Calculated properties

## Cl6MnSnTl2(11-20) surface (R-3, No. 148), 11.1 Å thick layer
LDA results
remark: not the ground state; doubtful: it includes the strain energy of another functional's geometry
surface energy: 0.2 J/m2

## GeMn3Nb2 (P6_3/mmc, No. 194)
r2SCAN results
remark: doubtful
elastic tensor component C44: 74.40 GPa
VRH Poisson's ratio: 0.194

## Ca3RuO6 (R-3), neutral O vacancy (site 1 of 2), 40-atom cell
HISS results
theoretical largest eigenvalue gap in the neighborhood of the Fermi level: 1.399 eV
theoretical energy gap between occupied and unoccupied states: 1.034 eV
net spin magnetic moment per cell: 10 μ_B
largest local spin magnetic moment μ_spin: 1.960 μ_B

## Ag4Al3(100) surface (Immm, No. 71), 6.1 Å thick layer
HSE06 results
remark: doubtful: it includes the strain energy of another functional's geometry
surface energy: 1.0 J/m2

## MgN4WZn2(100) surface (I-42m, No. 121), 11.7 Å thick layer
LDA results
EA: 5.7 eV

## Si4Sr5(010) surface (C2/m, No. 12), 9.6 Å thick layer
HISS results
theoretical energy gap: 0.0 eV

## FeIr2 (C2/m, No. 12)
PBEsol+DMFT results
remark: not the ground state
theoretical energy gap: 0.0 eV

## L21 Cu2GaSc
r2SCAN+SOC results
theoretical energy gap: 0.0 eV

## alpha-dimagnesium tricarbide(100) surface, 15.8 Å thick layer
HSE06 results
ionisation energy: 5.2 eV

## Ir2Sc3Zn(101) surface (P4/mmm, No. 123), 9.1 Å thick layer
HSE12 results
remark: doubtful: it includes the strain energy of another functional's geometry
surface energy: 2.2 J/m2

## HgMgPb2Se4 (I-42m, No. 121)
PET-OMat-S (machine-learned potential) results
highest Γ-point phonon frequency of the simulation cell: 236.7 cm^-1

## Cr2N5W3 (P-6m2, No. 187)
HSE06 results
DOS within ~0.4 eV of E_F: 0.566 states/eV per atom

## antiferroelectric sodium cyanide(001) surface, 9.7 Å thick layer
HSE06 results
EA: 2.0 eV

## Fe4Hf5Mn(110) surface (P4/mmm, No. 123), 4.4 Å thick layer
PBEsol results
net magnetization: 0.5 μB/atom

## orthorhombic perovskite yttrium orthoscandate, Cr_{Sc} defect, sublattice concentration 1/8
PBEsol results
net spin magnetic moment per cell: 3 μ_B
largest local spin magnetic moment μ_spin: 2.465 μ_B

## N7Sc4Y3 (Imm2, No. 44)
DD-PBE0 results
theoretical largest eigenvalue gap in the neighborhood of the Fermi level: 0.640 eV
theoretical energy gap between occupied and unoccupied states: 0.640 eV

## WIr5Al4 (P4/mmm), (110) surface, 4.1 Å film
HSE06 results
electron work function: 4.9 eV

## HTe2V (R3m, No. 160), two-dimensional (2D) nanosheet, 3L
HISS results
theoretical E_g (direct): 2.069 eV
harmonic mean of the directional hole effective masses: 0.958 m_0

## AlBaCa2 (P2_1/m, No. 11)
r2SCAN results
theoretical energy gap: 0.0 eV

## Al2InP3 (R3, No. 146), neutral v_{P} defect (site 4 of 4), simulation box of 48 atoms
vdW-DF2 results
net spin magnetic moment per cell: 0.995 μ_B
largest local spin magnetic moment μ_spin: 0.049 μ_B

## NiAgCu2 (R3m)
MACE-MPA-0 (machine-learned potential) results
bulk modulus K: 125 GPa

## Nb5Rh (P2/m)
PBEsol results
θ_D from elastic constants: 346.0 K

## CoGa4Sc5(110) surface (P4/mmm, No. 123), 9.1 Å thick layer
r2SCAN results
average nearest-neighbour interatomic distance: 2.805 Å
film thickness (nucleus to nucleus): 7.185 Å
shortest interatomic distance d_min: 2.564 Å

## Bi2In2Sb2Te9, two-dimensional (2D) nanosheet
HSE06 results
theoretical largest eigenvalue gap in the neighborhood of the Fermi level: 0.701 eV
theoretical energy gap between occupied and unoccupied states: 0.701 eV